First-principles data

Compound	System	Functional	Remark	Intrinsic-atomic-orbital (IAO) charge of O (ground state) [e]
amorphous HfO2 film on amorphous Al2O3	O atom (bonded to 1 Al at 1.74 Å and 2 Hf at 2.09 to 2.35 Å; 3.0 Å from the defect's centre; 0.2 Å into the amorphous HfO2 from the interface) at an O vacancy with added H (charge +1; 0.5 Å into the amorphous HfO2 from the interface) in a stack	HSE06 hybrid DFT	one small model of the interface; includes a wider rearrangement of the stack; atoms move off their sites	-0.86
SiO2 film on the Si(001) substrate	O atom (bonded to 1 H at 1.00 Å and 1 Si at 1.59 Å with an angle of 117°; 3.3 Å from the defect's centre; 4.0 Å into the amorphous SiO2 from the interface) at a Si dangling bond (backed by three O) with added S (charge -1; 2.9 Å into the amorphous SiO2 from the interface) in a stack	HSE06 hybrid DFT	one small model of the interface	-0.87